Simulation summary

Compound; Symmetry; System; Theory; Result
CrTaC2; R-3m; (10-10) surface, 3.6 Å film; GGA-PBEsol; "density of states within about 0.2 eV of the Fermi level 0.628 states/eV per atom; spin polarisation near the Fermi level 25.22 %; largest spin moment on one atom 1.171 μB"
SnGe4Si; #1; Bi atom occupying a Sn lattice site, 1 in 6; GGA-PBEsol; "lattice constant a 6.678 Å; lattice constant b 7.104 Å; lattice constant c 7.082 Å; mean distance from the doped site to its 4 nearest neighbours 2.758 Å; change in volume per atom 1.030 %"